crystal  symmetry  case  method  result
Mo3 Ti2  R-3m, No. 166  -  r2SCAN+SOC  E_form -0.1 eV per atom
Cu3 In1 Se4(100) slab  I-42m, No. 121  8.4 Å thick film  r²SCAN  average nearest-neighbor distance 2.378 Å; extent of the slab's atomic coordinates along the surface normal 8.332 Å; shortest nearest-neighbor distance 2.288 Å
Co2 Rb2 Rh1 S4(110) slab  Fmmm, No. 69  4.9 Å thick film  GGA-PBEsol  CBM depth below vacuum 2.9 eV
Cs2BaCdAs2  P-4m2  -  r²SCAN  bulk modulus B_0 21 GPa
Cu1 La4 Zn1  P4/mmm, No. 123  -  r²SCAN  atomic volume 30 Å^3/atom
anti-CdI2-type Ti2O  P-3m1  Bi substituting for Ti, 1 in 18  GGA-PBEsol  substitution energy 3.5 eV
YNi2CuGa4  R-3m  -  HSEsol  DOS within ~0.2 eV of E_F 0.346 states/eV per atom
Mo1 V9  C2/m, No. 12  -  vdW-DF-cx  DOS within ~0.4 eV of E_F 1.480 states/eV per atom